Calculated properties

ε-FeSi (P213), Sn substituting for Fe, 1 in 16 / DFT-PBEsol / net spin magnetic moment per cell: 2 μB / largest local spin magnetic moment μ_spin: 0.358 μB
WO3 (P-421m), Fe substituting for W, 1 in 8 / DFT (r2SCAN) / net spin magnetic moment per cell: 4 μB / largest local spin magnetic moment μ_spin: 1.851 μB
NiWO4 (P2/c), Sc substituting for W, 1 in 4 / DFT-PBEsol (remark: not the ground state) / net spin magnetic moment per cell: 5 μB / largest local spin magnetic moment μ_spin: 1.279 μB
wolframite-type scandium niobate (P2/c), rhenium incorporated on the niobium sublattice (Re_Nb), 12.5% Re substitution / DFT-PBEsol / net spin magnetic moment per cell: 2 μB / largest local spin magnetic moment μ_spin: 0.941 μB
cubic barium zirconate (Pm3̄m), arsenic incorporated on the oxygen sublattice (As_O), 1-in-24 replacement / PBEsol+SOC / net spin magnetic moment per cell: 0.976 μB / largest local spin magnetic moment μ_spin: 0.309 μB / maximum absolute local orbital moment: 0.004 μB
Mg2NiO3 (P-3m1), neutral O vacancy (next to 3 Mg and 3 Ni), 54-atom cell / r2SCAN+rVV10 / net spin magnetic moment per cell: 16.07 μB / largest local spin magnetic moment μ_spin: 1.666 μB
barium nitride hydride (Ba₂NH) (R3m), oxygen incorporated on the nitrogen sublattice (O_N), 1-in-7 replacement / DFT-PBEsol (remark: doubtful: the moment doesn't fit the electron count, so bands are partly filled on this k-mesh) / net spin magnetic moment per cell: 0.553 μB / largest local spin magnetic moment μ_spin: 0.008 μB
MnAs2F12, neutral F vacancy (site 2 of 6) in a sheet, 45-atom cell / LDA+U / net spin magnetic moment per cell: 14 μB / largest local spin magnetic moment μ_spin: 4.547 μB